Calculated properties

NaOH (space group Pbcm) by PBE0@PBE -> theoretical band gap 6.05 eV
VCl3 (space group R-3), under biaxial strain of +1% in the (0001) plane by DFT (r2SCAN) (remark: not the ground state) -> largest spin moment on one atom 1.762 μB
KBiHf2O6 (space group Amm2) by RPBE -> hole mass (harmonic mean over directions) 1.843 m_e
FeCo2Ga (space group Cmmm) by DFT (PBEsol) -> longest distance from Fe to its first shell of neighbours 2.455 Å
HfS2 (space group P63mc) by PBE+D3(BJ) -> elastic constant C33 41.68 GPa, elastic constant C44 7.91 GPa
InGa2PBi2 (space group I-4m2) by SevenNet-0 (machine-learned potential) (remark: doubtful: it relaxed to a cell whose proportions differ from the given one's by over 8%) -> volume 30.2 Å³/atom
SnSeTe, sheet, +1.2% biaxial strain in its plane by PW91 (remark: doubtful) -> work function 5.21 eV
BaZrSn2O7 (space group Imma), same cell size and shape as BaZrGe2O7 by HSE06@PBE -> theoretical band gap 4.79 eV
ordered In0.5Ga0.5P (space group P3m1), uniaxial strain ε = -0.8% along [0001] by DFT (LDA) -> volume 22.1 Å³/atom
ordered Zr0.25Ti0.75Si (space group Pmmm), same cell size and shape as NbTi3Si4 by DFT (PBE) -> density of states within about 0.2 eV of the Fermi level 0.533 states/eV per atom
cubic CsSnBr3 (space group Pm-3m) by GW (G0W0 from PBE) -> theoretical band gap 1.18 eV
CoZnO2 (space group P3m1) by rigid-ion Morse (force field) (remark: not the ground state) -> volume 11.8 Å³/atom
MgSnO2 (space group P4mm) by rev-vdW-DF2 (remark: doubtful) -> mean electron mass 0.54 m_e
Pb2CoHgO4 (space group P4/mmm) by DFT (PBEsol) -> energy of formation -0.79 eV/atom
TiMoCoAl5 (space group P4/mmm) by SevenNet-l3i5 (machine-learned potential) -> elastic constant C44 48.93 GPa, Poisson's ratio (Hill average) 0.418
Ag2CoSi2O6 (space group Fdd2) by PBE+U -> energy of formation -2.07 eV/atom